First-principles data

PBE gives tetragonal Cr5CoB4 (P4/m) a G of 192 GPa and an E of 473 GPa.
r2SCAN gives orthorhombic CoB (Pnma) a G of 165.2 GPa and an E of 424 GPa.
r2SCAN+U predicts that tetragonal Rb2NaMnF6 (I4/mmm) has a G of 26.6 GPa and an E of 67 GPa.
r2SCAN gives monoclinic V3Re5B4 (Pm) a G of 180 GPa and an E of 460 GPa.
r2SCAN+rVV10 predicts that tetragonal Zn4TlAs3 (P4/mmm) has a G of 19 GPa and an E of 49 GPa.
r2SCAN predicts that V2SiB2 (P-6m2) has a G of 166.3 GPa and an E of 402 GPa.
r2SCAN+U gives rhombohedral MgMn(BO3)2 (R-3) a G of 102 GPa and an E of 253 GPa.
r2SCAN predicts that tetragonal BaZnSbF (P4/nmm) has a G of 20 GPa and an E of 52 GPa.
r2SCAN gives tetragonal LaVO4 (I41/amd) a G of 35 GPa and an E of 95 GPa.
r2SCAN+rVV10 gives orthorhombic SrBiCuTe3 (Cmcm) a G of 14 GPa and an E of 38 GPa.
r2SCAN predicts that trigonal Li2SnN2 (P-3m1) has a G of 98.1 GPa and an E of 234 GPa.
PBE gives LaIrSi (I41md) a G of 32 GPa and an E of 87 GPa.
r2SCAN predicts that orthorhombic W2RuRhB2 (Amm2) has a G of 150 GPa and an E of 388 GPa.
PBE gives alpha-ZrSi (Pnma) a G of 93.3 GPa and an E of 230 GPa.
r2SCAN predicts that orthorhombic TiFeH2 (Cmmm) has a G of 88 GPa and an E of 224 GPa.
PBE predicts that NbNiAs (Pnma) has a G of 73 GPa and an E of 194 GPa.